DFT results

- AgF₉K₃Zn₂ [P3̄m1]: r2SCAN meta-GGA Ag magnetic moment 0.52 μB, Zn magnetic moment 0.04 μB
- Al₂RhSc₆ [P6̄2m]: r2SCAN meta-GGA Rh magnetic moment 0.09 μB, Al magnetic moment -0.07 μB
- Ag₂MnTe₆V₂ [C2/m]: r2SCAN+rVV10 Mn magnetic moment 3.86 μB, V magnetic moment 2.09 μB
- C₂₂H₃₂N₂NiO₁₀ [P1]: r2SCAN+rVV10 Ni magnetic moment 1.63 μB